First-principles data

W3Ni3C in Fd-3m
functional: r2SCAN
remark: without LO-TO splitting
highest phonon wavenumber at q = 0 (without LO–TO splitting): 631 cm-1

Sc2Zr8O19 in P-4m2
functional: r2SCAN
elastic stiffness constant C11: 366 GPa
elastic stiffness constant C12: 227 GPa
elastic stiffness constant C13: 87.4 GPa
elastic stiffness constant C33: 349 GPa
elastic stiffness constant C44: 43.0 GPa
elastic stiffness constant C66: 182 GPa

β-SnS in Cmcm, electrons
functional: HSE06 + spin-orbit coupling
maximum power factor divided by relaxation time at 300 K with a Seebeck coefficient magnitude of at least 100 μV/K: 4.1 ×10¹⁰ W/(m K² s)
maximum power factor divided by relaxation time at 600 K with a Seebeck coefficient magnitude of at least 100 μV/K: 12 ×10¹⁰ W/(m K² s)

CuBSeS in I212121
functional: r2SCAN
largest linear electro-optic coefficient: 1.05 pm/V
max. electro-optic FOM (n³r): 25.8 pm/V
largest n³r divided by the dielectric constant along the field: 2.76 pm/V

BaZnO2 in Cmcm, at 300 K
functional: r2SCAN
lattice thermal conductivity (κl) along [100]: 6.1 W m-1 K-1
κL,b: 3.9 W m-1 K-1
lattice thermal conductivity along the c axis: 4.8 W m-1 K-1

Ag2AlF5 in Immm
functional: HSE06
electronic dielectric constant: 2.48
refractive index n: 1.57
n_max − n_min: 0.043
sub-bandgap reflectance: 0.050
optical polarizability: 8.13 Å³ per formula unit

GeSeS in Pmm2, temperature: 600 K
functional: r2SCAN+rVV10
third-order anharmonic force in classically sampled thermal configurations as a percent of the harmonic force: 23
four-phonon scattering as a percentage of all scattering of heat-carrying phonons: 18
wave-like tunneling share of κL in percent: 1

SrBiCuOSe2 in P21/m, hole-type charge carriers
functional: r2SCAN + spin-orbit coupling
remark: The undoped crystal's own electrons and holes change the coefficient by 10 μV/K or more up to 10¹⁸ per cm³ at 600 K and up to 10¹⁹ at 900 K, and the second set's often at heavier doping and lower temperature too. Those values, of which some even have their sign reversed, hang on the gap, and on giving electrons and holes the same relaxation time. r2SCAN usually makes a gap too narrow. HSE06 gives these bands a gap of 1.40 eV
thermopower at 600 K for a doping level of 1e+18 cm⁻³: 682 μV/K
thermopower at 600 K for a doping level of 1e+19 cm⁻³: 525 μV/K
thermopower at 600 K for a doping level of 1e+20 cm⁻³: 329 μV/K
thermopower at 600 K for a doping level of 1e+21 cm⁻³: 144 μV/K